Relaxed structures from a DFT study of As on Si's site at the C core of the 90° Shockley partial in SiC (F-43m)

They can include metastable forms and reference structures, such as a clean host or a free molecule. Learned potentials proposed many of the starting structures, and made any amorphous part.

The defect in the dipole's cell (AsC288Si287, charge +1), relaxed in r2SCAN:
576
Lattice="15.0888 -15.1411 0.0158 16.9147 15.1411 -0.0209 0 0 12.3218" pbc="T T T"
Si 17.458 -12.287 0.012
C 12.054 -10.414 0.01
Si 13.836 -9.778 0.01
C 8.443 -7.881 0.016
C 13.823 -7.883 0.006
Si 15.606 -7.255 0.006
Si 20.903 -7.26 0.005
C 15.644 -5.364 0.005
C 20.927 -5.382 0.007
Si 22.69 -4.778 0.05
Si 6.601 -4.695 0.011
Si 17.426 -4.733 0.006
C 22.754 -2.899 0.026
C 27.846 -2.917 0.008
C 6.525 -2.803 0.006
C 17.538 -2.845 0
Si 2.875 -2.196 0.011
Si 14.032 -2.197 0.002
C 2.615 -0.309 0.032
C 14.294 -0.314 0.003
Si 0.811 0.321 0.004
Si 6.05 0.359 0.017
C 16.278 2.212 -0.002
C 27.268 2.158 0.005
Si 18.078 2.844 -0.006
Si 29.045 2.831 -0.007
Si 12.824 2.897 0
C 18.153 4.734 0
C 23.549 4.683 0.028
C 12.867 4.764 0.005
Si 25.352 5.333 0.005
Si 14.63 5.377 0.003
Si 19.95 5.357 0.005
C 9.343 7.24 0.001
C 14.636 7.255 0.006
C 19.967 7.254 0.002
Si 11.11 7.847 0.021
Si 16.402 7.888 0
Si 21.756 7.889 0.007
C 16.363 9.775 -0.004
C 21.731 9.79 -0.004
Si 12.835 10.356 0.008
Si 18.129 10.409 -0.007
C 18.03 12.298 -0.015
Si 14.474 12.909 -0.017
Si 10.914 0.499 0.138
Si 23.544 2.76 0.065
C 11.084 9.713 0.05
Si 24.527 -2.318 0.176
C 25.057 -0.498 0.606
Si 8.813 0.503 1.166
C 26.591 -0.493 1.315
C 9.41 -2.732 1.448
C 13.052 -12.935 1.546
C 14.738 -10.406 1.548
C 20.031 -10.368 1.53
Si 16.505 -9.773 1.548
C 11.131 -7.886 1.547
C 16.491 -7.885 1.545
C 21.776 -7.883 1.538
Si 12.929 -7.253 1.548
Si 18.259 -7.252 1.545
C 12.967 -5.352 1.547
C 18.292 -5.369 1.543
C 7.55 -5.297 1.547
Si 9.368 -4.661 1.508
Si 14.77 -4.729 1.546
C 20.15 -2.868 1.54
C 14.879 -2.836 1.547
Si 11.338 -2.152 1.526
Si 16.693 -2.202 1.54
C 22.172 -0.38 1.489
C 16.936 -0.317 1.526
Si 18.759 0.314 1.499
Si 30.174 0.313 1.511
C 3.26 2.228 1.533
C 13.647 2.22 1.541
C 18.96 2.2 1.528
C 8.448 2.318 1.466
Si 20.793 2.808 1.534
Si 4.982 2.901 1.516
Si 10.2 2.944 1.525
Si 15.425 2.85 1.54
C 15.495 4.737 1.542
C 20.846 4.711 1.543
C 26.244 4.667 1.539
C 10.22 4.794 1.539
Si 6.696 5.398 1.508
Si 11.991 5.378 1.545
Si 17.275 5.369 1.541
C 17.291 7.26 1.541
C 22.668 7.253 1.549
Si 13.751 7.872 1.548
Si 19.072 7.892 1.54
C 13.715 9.749 1.549
C 19.041 9.787 1.536
Si 15.466 10.396 1.537
Si 20.822 10.431 1.535
C 15.371 12.28 1.524
Si 17.111 12.93 1.524
C 16.886 14.821 1.518
Si 14.815 -12.296 1.55
Si 11.132 -9.803 1.552
Si 23.546 -7.298 1.553
Si 7.545 -7.23 1.559
C 23.545 -5.448 1.561
Si 20.061 -4.751 1.55
Si 25.296 -4.836 1.628
C 3.825 -2.813 1.555
Si 21.921 -2.266 1.559
Si 26.969 -2.327 1.556
Si 5.61 -2.145 1.568
C 5.336 -0.257 1.613
C 11.757 -0.299 1.589
Si 3.48 0.342 1.564
Si 13.5 0.328 1.559
Si 26.27 2.73 1.552
Si 22.654 5.331 1.567
C 11.99 7.243 1.557
C 25.264 -2.995 1.716
C 24.384 2.108 1.657
Si 23.921 0.237 1.87
C 9.092 -0.277 2.893
Si 8.601 -2.105 3.021
C 29.278 -0.336 3.011
Si 21.339 0.274 3.018
Si 27.404 0.267 2.964
Si 7.577 2.944 3.014
C 7.58 4.801 3.042
C 15.715 -12.927 3.089
Si 17.464 -12.288 3.092
C 12.051 -10.421 3.088
C 17.395 -10.403 3.087
Si 13.834 -9.782 3.087
Si 19.148 -9.763 3.081
C 8.443 -7.883 3.096
C 13.824 -7.887 3.086
C 19.132 -7.889 3.082
Si 15.606 -7.257 3.085
Si 20.893 -7.277 3.08
Si 10.237 -7.23 3.084
C 15.645 -5.366 3.084
C 20.904 -5.417 3.085
C 10.257 -5.302 3.071
Si 22.668 -4.844 3.092
Si 12.08 -4.703 3.087
Si 17.427 -4.734 3.083
Si 6.653 -4.637 3.093
C 22.677 -3.019 3.089
C 27.849 -2.903 3.103
C 12.165 -2.805 3.096
C 17.535 -2.847 3.08
C 6.647 -2.669 3.091
Si 2.867 -2.198 3.089
Si 14.023 -2.19 3.09
Si 19.321 -2.22 3.077
C 2.623 -0.307 3.087
C 14.297 -0.307 3.111
C 19.546 -0.334 3.056
Si 0.823 0.322 3.07
Si 10.864 0.345 3.091
Si 16.103 0.325 3.085
C 11.015 2.237 3.06
C 16.285 2.212 3.078
C 21.658 2.158 3.096
C 27.244 2.164 3.065
C 5.822 2.351 3.068
Si 18.085 2.843 3.073
Si 29.034 2.82 3.06
Si 12.79 2.853 3.076
C 12.847 4.735 3.083
C 18.159 4.736 3.078
C 23.546 4.683 3.128
Si 25.353 5.33 3.086
Si 9.343 5.396 3.073
Si 14.619 5.362 3.082
Si 19.956 5.36 3.082
C 14.629 7.244 3.085
C 9.339 7.252 3.082
C 19.977 7.265 3.08
Si 11.11 7.845 3.102
Si 16.398 7.882 3.081
Si 21.772 7.906 3.085
C 11.092 9.699 3.129
C 16.36 9.77 3.077
C 21.763 9.829 3.075
Si 12.83 10.359 3.095
Si 18.126 10.407 3.074
C 18.026 12.296 3.064
Si 14.467 12.918 3.056
Si 6.013 0.499 3.215
Si 23.533 2.761 3.185
Si 24.359 -2.344 3.268
C 23.845 -0.513 3.732
Si 8.106 0.508 4.25
C 22.305 -0.5 4.403
C 26.733 -0.38 4.548
C 8.438 2.32 4.549
C 13.038 -12.938 4.622
Si 14.809 -12.301 4.628
C 14.735 -10.41 4.628
C 20.029 -10.364 4.63
Si 11.15 -9.78 4.629
Si 16.503 -9.776 4.627
C 11.141 -7.873 4.623
C 16.488 -7.888 4.626
C 21.778 -7.881 4.621
Si 18.256 -7.257 4.621
Si 23.546 -7.288 4.634
Si 7.544 -7.231 4.637
Si 12.935 -7.248 4.625
C 12.972 -5.352 4.622
C 18.286 -5.376 4.624
C 23.548 -5.431 4.642
C 7.55 -5.301 4.633
Si 20.054 -4.765 4.617
Si 9.365 -4.663 4.623
Si 14.773 -4.729 4.623
C 20.135 -2.892 4.62
C 3.807 -2.832 4.623
C 14.885 -2.841 4.624
C 9.403 -2.734 4.619
Si 21.903 -2.323 4.606
Si 26.963 -2.27 4.631
Si 16.695 -2.202 4.62
Si 5.575 -2.146 4.628
C 16.939 -0.318 4.621
Si 3.418 0.333 4.646
Si 13.435 0.34 4.647
Si 18.739 0.318 4.602
Si 30.154 0.31 4.57
C 3.253 2.228 4.622
C 13.636 2.221 4.62
C 18.948 2.206 4.617
Si 15.422 2.847 4.617
Si 20.774 2.823 4.62
Si 26.34 2.81 4.637
Si 4.978 2.907 4.62
Si 10.194 2.898 4.598
C 15.493 4.735 4.621
C 20.839 4.721 4.627
C 26.28 4.712 4.622
C 10.216 4.766 4.608
Si 22.647 5.343 4.649
Si 6.697 5.396 4.592
Si 11.985 5.368 4.625
Si 17.275 5.366 4.619
C 11.988 7.235 4.638
C 17.289 7.256 4.62
C 22.665 7.259 4.63
Si 13.75 7.866 4.627
Si 19.071 7.887 4.62
C 13.717 9.741 4.627
C 19.037 9.78 4.613
Si 15.465 10.397 4.615
Si 20.816 10.422 4.614
C 15.37 12.286 4.602
Si 17.111 12.932 4.602
C 16.888 14.824 4.584
Si 25.305 -4.824 4.68
C 25.279 -2.974 4.74
Si 11.295 -2.154 4.651
C 5.162 -0.283 4.682
C 11.575 -0.269 4.694
C 24.558 2.143 4.741
Si 24.99 0.264 4.952
C 7.825 -0.284 5.961
Si 21.511 0.267 6.045
Si 19.331 -2.216 6.148
Si 8.32 -2.138 6.093
C 19.634 -0.337 6.102
C 29.361 -0.339 6.126
Si 27.569 0.266 6.081
C 21.689 2.159 6.137
C 5.874 2.256 6.144
Si 7.587 2.93 6.101
C 7.579 4.789 6.127
Si 9.346 5.379 6.146
C 18.03 12.298 6.146
Si 14.474 12.909 6.143
C 15.708 -12.927 6.17
Si 17.458 -12.287 6.172
C 12.054 -10.414 6.171
C 17.394 -10.398 6.168
Si 13.837 -9.778 6.17
Si 19.146 -9.747 6.162
C 8.443 -7.881 6.177
C 13.824 -7.883 6.167
C 19.137 -7.87 6.163
Si 15.606 -7.255 6.166
Si 20.903 -7.26 6.157
Si 10.241 -7.239 6.164
C 15.644 -5.364 6.166
C 20.927 -5.381 6.165
C 10.272 -5.328 6.151
Si 22.69 -4.777 6.154
Si 6.601 -4.695 6.172
Si 12.09 -4.715 6.162
Si 17.426 -4.733 6.16
C 22.754 -2.899 6.184
C 27.846 -2.917 6.168
C 6.525 -2.803 6.167
C 12.195 -2.823 6.161
C 17.538 -2.844 6.162
Si 2.875 -2.196 6.172
Si 14.032 -2.197 6.163
C 2.615 -0.309 6.193
C 14.294 -0.314 6.164
Si 0.811 0.321 6.165
Si 16.091 0.324 6.152
Si 6.05 0.359 6.177
C 16.278 2.212 6.159
C 27.268 2.158 6.166
C 11.071 2.346 6.153
Si 18.078 2.844 6.155
Si 23.544 2.76 6.225
Si 29.045 2.831 6.154
Si 12.824 2.897 6.16
C 18.153 4.734 6.161
C 23.549 4.683 6.189
C 12.867 4.764 6.166
Si 25.352 5.333 6.165
Si 14.63 5.377 6.163
Si 19.95 5.356 6.165
C 9.343 7.24 6.154
C 14.636 7.255 6.166
C 19.967 7.254 6.163
Si 11.11 7.848 6.178
Si 16.402 7.888 6.16
Si 21.756 7.889 6.167
C 11.084 9.713 6.204
C 16.363 9.775 6.157
C 21.731 9.79 6.157
Si 12.835 10.356 6.164
Si 18.129 10.409 6.154
Si 24.527 -2.318 6.328
Si 10.914 0.499 6.299
C 25.057 -0.499 6.767
Si 8.813 0.503 7.327
C 26.59 -0.493 7.477
C 9.41 -2.732 7.609
C 22.172 -0.377 7.65
C 8.448 2.318 7.626
C 13.052 -12.935 7.707
Si 14.815 -12.296 7.711
C 14.738 -10.406 7.709
C 20.03 -10.368 7.691
Si 11.132 -9.802 7.712
Si 16.505 -9.773 7.708
C 11.131 -7.886 7.708
C 16.491 -7.885 7.706
C 21.776 -7.882 7.698
Si 12.93 -7.253 7.708
Si 18.257 -7.255 7.702
Si 23.551 -7.325 7.705
Si 7.545 -7.23 7.72
C 23.564 -5.458 7.687
C 12.967 -5.352 7.708
C 18.289 -5.37 7.705
C 7.55 -5.297 7.708
Si 9.368 -4.661 7.669
Si 14.769 -4.729 7.707
Si 20.045 -4.744 7.682
C 20.15 -2.868 7.7
C 3.825 -2.813 7.716
C 14.879 -2.836 7.709
Si 21.913 -2.251 7.692
Si 26.973 -2.325 7.714
Si 11.338 -2.152 7.687
Si 16.693 -2.202 7.7
Si 5.61 -2.145 7.729
C 11.757 -0.299 7.75
C 16.936 -0.317 7.687
Si 3.48 0.341 7.724
Si 13.5 0.328 7.72
Si 18.758 0.314 7.659
Si 30.175 0.313 7.672
C 3.26 2.228 7.694
C 13.647 2.22 7.702
C 18.96 2.2 7.689
Si 26.271 2.731 7.712
Si 20.793 2.808 7.694
Si 4.982 2.9 7.677
Si 10.2 2.943 7.685
Si 15.425 2.85 7.701
C 15.495 4.737 7.703
C 20.846 4.71 7.704
C 26.244 4.667 7.7
C 10.22 4.795 7.698
Si 22.654 5.331 7.728
Si 6.696 5.393 7.667
Si 11.991 5.378 7.705
Si 17.275 5.369 7.701
C 11.989 7.243 7.717
C 17.291 7.26 7.702
C 22.668 7.253 7.71
Si 13.751 7.872 7.708
Si 19.072 7.892 7.701
C 13.715 9.749 7.709
C 19.041 9.787 7.697
Si 15.467 10.396 7.697
Si 20.822 10.431 7.696
C 15.371 12.281 7.685
Si 17.111 12.931 7.684
C 16.886 14.821 7.679
Si 25.325 -4.831 7.78
C 5.336 -0.257 7.774
C 24.383 2.109 7.817
C 25.263 -2.993 7.877
Si 23.922 0.241 8.026
C 9.092 -0.277 9.054
Si 27.404 0.268 9.125
C 15.715 -12.927 9.25
C 12.051 -10.421 9.249
C 17.394 -10.403 9.248
Si 13.834 -9.782 9.248
Si 19.147 -9.768 9.242
C 13.824 -7.887 9.247
C 19.128 -7.889 9.243
Si 15.606 -7.257 9.246
Si 20.888 -7.305 9.241
Si 10.237 -7.23 9.245
C 15.645 -5.366 9.245
C 20.867 -5.428 9.245
C 10.258 -5.302 9.232
Si 12.08 -4.703 9.248
Si 17.425 -4.733 9.244
C 17.535 -2.847 9.241
Si 2.868 -2.198 9.25
Si 19.319 -2.218 9.238
Si 8.601 -2.105 9.182
C 2.623 -0.307 9.248
C 19.547 -0.334 9.217
C 29.278 -0.336 9.172
Si 0.823 0.322 9.231
Si 16.102 0.325 9.246
Si 21.337 0.276 9.179
C 11.015 2.237 9.22
C 16.285 2.212 9.239
C 27.243 2.164 9.225
C 5.822 2.351 9.229
Si 18.085 2.843 9.234
Si 29.034 2.82 9.221
Si 7.578 2.942 9.175
Si 12.79 2.853 9.237
C 12.846 4.735 9.244
C 18.159 4.736 9.239
C 7.58 4.801 9.203
Si 25.353 5.33 9.247
Si 9.344 5.39 9.234
Si 14.62 5.362 9.243
Si 19.956 5.36 9.243
C 14.629 7.244 9.246
C 9.339 7.252 9.243
C 19.977 7.265 9.241
Si 16.398 7.882 9.242
Si 21.772 7.906 9.246
C 16.36 9.77 9.238
C 21.763 9.829 9.236
Si 18.126 10.407 9.235
C 18.026 12.296 9.225
Si 14.469 12.918 9.217
Si 17.464 -12.289 9.253
C 8.443 -7.883 9.257
As 22.672 -4.847 9.253
Si 6.653 -4.637 9.254
C 22.681 -2.982 9.254
C 27.849 -2.903 9.263
C 12.165 -2.805 9.257
C 6.646 -2.669 9.252
Si 14.022 -2.19 9.251
C 14.297 -0.307 9.272
Si 10.864 0.345 9.252
C 21.657 2.157 9.257
Si 23.533 2.761 9.346
C 23.546 4.682 9.289
Si 11.114 7.842 9.263
C 11.093 9.699 9.29
Si 12.837 10.36 9.255
Si 24.384 -2.326 9.431
Si 6.013 0.499 9.376
C 23.846 -0.512 9.891
Si 8.106 0.508 10.412
C 22.305 -0.5 10.562
C 26.733 -0.38 10.709
Si 30.154 0.31 10.731
C 8.438 2.32 10.71
C 16.888 14.824 10.745
C 13.038 -12.938 10.783
Si 14.809 -12.301 10.789
C 14.734 -10.41 10.789
C 20.029 -10.364 10.791
Si 11.15 -9.78 10.79
Si 16.502 -9.777 10.789
C 11.141 -7.873 10.784
C 16.488 -7.888 10.787
C 21.778 -7.881 10.782
Si 18.254 -7.259 10.786
Si 23.551 -7.316 10.805
Si 7.544 -7.231 10.798
Si 12.935 -7.248 10.786
C 12.972 -5.352 10.783
C 18.283 -5.377 10.784
C 23.564 -5.443 10.838
C 7.55 -5.301 10.794
Si 20.039 -4.759 10.807
Si 25.332 -4.819 10.85
Si 9.365 -4.663 10.784
Si 14.773 -4.729 10.785
C 20.136 -2.892 10.782
C 3.807 -2.832 10.784
C 14.886 -2.841 10.785
C 9.403 -2.734 10.78
Si 21.897 -2.31 10.796
Si 26.969 -2.268 10.795
Si 11.295 -2.154 10.812
Si 16.695 -2.202 10.782
Si 5.575 -2.146 10.789
C 5.162 -0.283 10.843
C 16.939 -0.318 10.782
Si 3.418 0.333 10.807
Si 13.435 0.34 10.808
Si 18.739 0.318 10.764
C 3.253 2.228 10.783
C 13.636 2.222 10.782
C 18.948 2.205 10.778
Si 15.422 2.847 10.778
Si 20.774 2.823 10.782
Si 26.34 2.81 10.798
Si 4.978 2.905 10.781
Si 10.194 2.898 10.759
C 15.493 4.735 10.782
C 20.839 4.721 10.788
C 26.279 4.712 10.783
C 10.216 4.766 10.77
Si 22.647 5.343 10.81
Si 6.697 5.391 10.755
Si 11.986 5.367 10.787
Si 17.275 5.366 10.78
C 11.988 7.235 10.799
C 17.289 7.256 10.781
C 22.665 7.259 10.791
Si 13.751 7.866 10.788
Si 19.071 7.887 10.781
C 13.717 9.741 10.789
C 19.037 9.78 10.774
Si 15.466 10.397 10.777
Si 20.816 10.422 10.775
C 15.37 12.286 10.763
Si 17.112 12.932 10.763
C 25.28 -2.973 10.903
C 11.575 -0.269 10.855
C 24.557 2.142 10.902
Si 24.991 0.265 11.116
C 7.825 -0.284 12.122
Si 21.51 0.268 12.214
Si 27.569 0.266 12.243
C 15.708 -12.927 12.331
C 17.394 -10.398 12.329
Si 19.146 -9.747 12.325
C 19.137 -7.87 12.325
Si 10.241 -7.239 12.325
C 10.272 -5.328 12.312
Si 12.09 -4.715 12.323
C 12.195 -2.823 12.322
Si 19.331 -2.216 12.318
Si 8.32 -2.139 12.254
C 19.634 -0.337 12.263
C 29.361 -0.339 12.287
Si 16.091 0.324 12.313
C 21.689 2.16 12.298
C 5.874 2.256 12.305
C 11.071 2.346 12.314
Si 7.587 2.93 12.263
C 7.579 4.789 12.289
Si 9.346 5.379 12.311
